Calculated properties

O$_6$Sr$_2$TaTl [No. 225] by r²SCAN → mass density 7.597 g/cm3, ⟨d$_{NN}$⟩ 2.184 Å, a 8.311 Å, mean distance between the strontium site and the 12 closest atoms 2.940 Å